DFT results

(100)-oriented intermetallic W2Mo13 surface (#2), film thickness 10.2 Å; DFT (r2SCAN); work function: 3.94 eV
KOsOBr4, barium atom occupying a potassium lattice site (Ba_K) in a sheet, 1/4 substitution; rMGGAC (remark: doubtful: the cells may be in different spin or electronic states, so their differences needn't come from the stated change); total spin moment per cell: 1.676 μ_B
rubidium lithium aluminum fluoride Rb2LiAlF6 (#164); AM05; theoretical largest spacing between adjacent energy levels near the Fermi level: 7.276 eV; theoretical energy gap between occupied and unoccupied states: 7.276 eV
Ca4Ag3PdZn2 (C2); DFT (PBEsol); mean atomic volume: 22.4 Å³/atom
(10-10)-oriented intermetallic TiPdAl surface (#194), film thickness 3.8 Å; hybrid DFT (HSE06); work function: 4.50 eV
hafnium manganese boride Hf2MnB2 (#127), (101) surface plane, film thickness 7.3 Å; hybrid DFT (HSE06); theoretical band-gap energy: 0.00 eV
TaPbSeS (C2/m); MACE-MPA-0 (machine-learned potential); Hill shear modulus: 18.31 GPa; Young's modulus (Voigt–Reuss–Hill average): 49.94 GPa; highest zone-center phonon frequency of the computed cell: 330.4 cm⁻¹; excess enthalpy over a mechanical mixture of P63/mmc TaPbSe2 and P63/mmc TaPbS2: 3.684 meV atom⁻¹; Poisson's ratio (Hill): 0.364; polycrystalline longitudinal sound velocity: 3.123 km/s
(100)-oriented ordered In0.6Ga0.4P surface (#5), film thickness 9.0 Å; DFT (PBEsol); E_vac − E_VBM: 4.67 eV
intermetallic Ag4SnBi (#216); DFT (r2SCAN); lattice parameter a: 7.981 Å
MnAl (manganese aluminum) (#123), gold atom occupying an aluminum lattice site (Au_Al), 1/16 substitution; DFT (PBEsol); lattice parameter a: 2.719 Å; c-axis lattice parameter: 3.492 Å; average distance from the dopant site to its 12 nearest neighbors: 2.665 Å; volume change per atom: 1.323 %
Ge6C (R3m); DFT (PBEsol); N(E) within ~0.4 eV of EF: 0.122 states/eV per atom
(110)-oriented PbClBr surface (#62), film thickness 3.9 Å; hybrid DFT (HSE06); specific surface energy: 0.10 J/m2
scandium zirconium sulfide Sc2ZrS3 (#194), hafnium atom occupying a zirconium lattice site (Hf_Zr), 1/6 substitution; r2SCAN+SOC (remark: doubtful: it includes the strain energy of another functional's geometry); energy of substitution: 0.55 eV
Ir2O2F3, thin (001)-oriented layer, slab thickness of about 11 Å, indexed in the ordered cell, F atoms nearest the surface replaced with Cl; DFT (r2SCAN); magnetization M: 0.13 Bohr magnetons per atom
intermetallic Zr3Pt4 (#148); DFT (r2SCAN); N(E) within ~0.4 eV of EF: 0.583 states/eV per atom
W7Mo5 (Cmmm), neutral Mo-on-W antisite (site 2 of 3), 24-atom cell, Mo-rich; r2SCAN+SOC (remark: doubtful: it includes the strain energy of another functional's geometry); energy of formation: 0.01 eV
yttrium zirconium arsenide YZrAs (#129); DFT (PBEsol); N(E) within ~0.2 eV of EF: 0.938 states/eV per atom; Hill shear modulus: 53.21 GPa; Young's modulus (Voigt–Reuss–Hill average): 135.7 GPa; stiffness matrix element C11: 141.2 GPa; stiffness matrix element C12: 91.39 GPa; stiffness matrix element C13: 61.29 GPa
SrSc2O4 (strontium scandate) (#63), lanthanum atom occupying a strontium lattice site (La_Sr), 1/6 substitution; vdW-DF3-opt1 (remark: doubtful: it includes the strain energy of another functional's geometry); energy of substitution: -0.26 eV
intermetallic YZr2Co9 (#160), neutral vacant zirconium site (Va_Zr) (16-fold site), 36-atom supercell; DFT (r2SCAN); N(E) within ~0.4 eV of EF: 0.924 states/eV per atom; spin polarisation of the electronic states near the Fermi level: -48.69 %; total spin moment per cell: 36.56 μ_B; maximum spin magnetic moment on a single atom: 1.799 μ_B
Sc4GeAsTe2 (#10), aluminum atom occupying an arsenic lattice site (Al_As), 1/4 substitution; DFT (PBEsol); N(E) within ~0.4 eV of EF: 0.345 states/eV per atom
Y2HfPt3Si4 (P-4m2), neutral Hf interstitial, 30-atom cell, from the pure elements; DFT (PBEsol); energy of formation: 2.85 eV
Sb3AsSe6 (#11); rVV10 (remark: without LO-TO splitting); top zone-centre optical mode: 225 cm⁻¹
LaAuAsH (#156); hybrid DFT (HSE06) (remark: doubtful: it includes the strain energy of another functional's geometry); enthalpy of formation: -0.91 eV per atom
CrMn2Ga (P4/mmm); DFT (PBEsol) (remark: doubtful); magnetization M: 0.20 Bohr magnetons per atom